formula; symmetry; case; theory; remark; result
monoclinic HfO2; #14; Lu_Hf defect, N↑ − N↓ equivalent to 2 μB at q = +1 and 1 μB at q = 0; HSE06 + one-dimensional multiphonon theory; "the same atoms are lower as another defect; the host also self-traps holes; from an extrapolated curve; near or past the s-wave limit, so it only shows fast capture; such values missed their lab check badly, and real capture can be far faster"; "hole-capture cross section of the 0 charge state at 300 K, direct multiphonon process 2.2e-16 cm²; hole-capture cross section of the 0 charge state at 150 K, direct multiphonon process 3.8e-17 cm²; hole-capture cross section of the 0 charge state at 450 K, direct multiphonon process 5.2e-16 cm²; nonradiative hole capture coefficient at 300 K, direct multiphonon emission, for a centre initially in charge state 0 1.5e-09 cm³/s; thermal activation energy of σp near 300 K, hole capture by the defect in charge state 0 0.06 eV"
a shorted capacitor of tetragonal (P4mm) KNbO3 (001) between VN(001) electrodes; -; 17 cation planes thick, ending in KO, rock-salt VN strained to fit the film, abrupt single-domain model, polarity named as it started, at the interface that the polarization points away from; r2SCAN+rVV10; "not checked against measurements; the film lost most of its polarization as it relaxed"; "N_contacts/A for O(film)–V(electrode) 6.3 per nm²; minimum distance between O in the film and V in the electrode 1.69 angstrom; average contact length d_avg from oxygen in the film to vanadium in the electrode 1.69 angstrom; N_contacts/A for K(film)–V(electrode) 31.7 per nm²; minimum distance between K in the film and V in the electrode 2.99 angstrom; average contact length d_avg from potassium in the film to vanadium in the electrode 3.45 angstrom"